{"compound": "alpha-Ge", "system": "substitutional Ru atom, at the measured lattice, charge -1, spin 1/2, about C3v symmetry, nucleus: Ge with 4 Ge at 2.45 Å, 4.08 Å from the atom with the most spin, mean of 3 alike", "method": "HSE06", "remark": "sensitive to the k-mesh; rough, as it's sensitive to the k-mesh; the isotropic part lacks core polarization", "principal HFCC A(⁷³Ge), smallest in magnitude [MHz]": -38.6, "⁷³Ge principal hyperfine coupling constant of intermediate magnitude [MHz]": -39.4, "largest-magnitude principal value of the ⁷³Ge hyperfine tensor [MHz]": -43.3}